Formula; Space group; Case; Theory; a-axis lattice constant [Å]; c-axis lattice parameter [Å]; Average distance from the dopant site to its 12 nearest neighbors [Å]; Change in average atomic volume [%]
tetragonal CaPt7Bi2P2; I4/mmm; Ni on the Pt site (12-fold site), 1 in every 14 substituted; DFT-r2SCAN; 3.982; 29.23; 2.887; -0.702